{"formula": "amorphous InGaZnO4 with 6.9×10¹⁴ OH/cm²", "case": "reaction O-In(acac)2* + H2O → O-In(OH)(acac)* + Hacac (co-reactant's ligand exchange; following O-H* + In(acac)3 → O-In(acac)2* + Hacac; the grafted In is bonded to two O of the surface), 1.16 nm² cell", "xc": "rev-vdW-DF2//r²SCAN+rVV10", "remark": "not checked against measurements; one patch of a glass that a learned potential made", "adsorption energy before reaction (negative if bound) [eV]": -0.90, "reaction energy (from the separated reactants to the separated products) [eV]": 1.07, "reaction energy (from the separated reactants to the separated products, at the best site found) [eV]": 0.75, "reaction energy (from the separated reactants to the adsorbed products, before desorption) [eV]": 0.05, "desorption energy of the gaseous product [eV]": 1.01}
{"formula": "bcc molybdenum", "case": "Zn substitutional", "xc": "PBEsol", "remark": "this method missed its lab check", "relaxation volume [Å³]": -1.7, "slope of the formation energy with tensile biaxial strain in the (110) plane [meV/%]": 32, "slope of the formation energy with tensile strain under uniaxial stress along [100] [meV/%]": 14}
{"formula": "ZnO (wurtzite), Mg content 41.7% of cation sites", "case": "stress-free, one quasi-random Zn28Mg20O48 cell", "xc": "HSE06", "remark": "this method missed its lab check", "calculated band gap (counting any defect levels) [eV]": 3.47}
{"formula": "dissociation of Ni(acac)2* into Ni(CH3C(O)CHC(CH2)O)(acac)* and H* on the Ni(111) surface", "case": "acac: acetylacetonate", "xc": "harmonic transition-state theory on RPBE//rev-vdW-DF2", "remark": "the reactant is unbound in this method, so this means little", "log10 of the forward rate constant in s⁻¹ (200 °C)": 10.5, "log10 of the forward rate constant in s⁻¹ (300 °C)": 11.1, "log10 of the forward rate constant in s⁻¹ (400 °C)": 11.5}
{"formula": "a-In-Zn-O (In:Zn = 5:1) containing an H_i defect", "case": "174-atom sample no. 4", "xc": "DD-PBE0 + transition-state theory with r²SCAN prefactors", "remark": "a learned potential made the glass; the activation energy is too high, to judge by measurements", "log10 of the defect's diffusivity in cm²/s (charge +1, at 100 °C)": -19.3, "log10 of the defect's diffusivity in cm²/s (charge +1, at 200 °C)": -15.6, "log10 of the defect's diffusivity in cm²/s (charge +1, at 300 °C)": -13.2, "log10 of the defect's diffusivity in cm²/s (charge +1, at 400 °C)": -11.5}
{"formula": "amorphous SiO2 with 4.1 F per nm²", "case": "C atom (in C4H12HfO4; bonded to 3 H and O; C-O 1.45 Å) of reacted Hf(OMe)4 (split into C3H9HfO3 (on O) and CH3O (on Si)), coverage 0.69 per nm²", "xc": "r²SCAN ΔSCF on r²SCAN+rVV10 geometries", "remark": "not checked against measurements; one small patch, and a learned potential made the glass; the surface is metastable, as it has a lower form; other products may be lower", "core-level C 1s binding-energy shift (relative to C bonded to 3 H and O in gaseous Hf(OMe)4) [eV]": 0.24, "initial-state part of the C 1s shift (relative to C bonded to 3 H and O in gaseous Hf(OMe)4) [eV]": 1.20, "final-state (screening) part of the C 1s shift (relative to C bonded to 3 H and O in gaseous Hf(OMe)4) [eV]": -0.96}
{"formula": "bare Cu(111)", "case": "recoil ejection of Cu from the surface, kick along the outward normal to the Cu atom, which has 9 Cu-Cu bonds to the surface and is outermost, 0.66 nm² cell at 0 K, one trajectory after a recoil of 5.187 eV", "xc": "r²SCAN molecular dynamics", "remark": "may be off, as the trajectory didn't conserve energy well", "force pulling the Cu back (at 132.1 fs) [eV/Å]": 0.66, "force pulling the Cu back (at 167.97 fs) [eV/Å]": 0.29}
{"formula": "amorphous In-Ga-Zn oxide (In:Ga:Zn = 1:3:2)", "case": "O vacancy (charge +1; the missing O was bonded to 2 Ga and 1 Zn; nearest metals Zn at 2.0 Å, Ga at 2.3 Å, Ga at 2.4 Å, Ga at 3.0 Å and In at 3.4 Å)", "xc": "HSE06", "remark": "not checked against measurements; a learned potential made the glass", "energy relative to the mean of the two neighbouring charge states (positive if this form is never stable) [eV]": 0.29}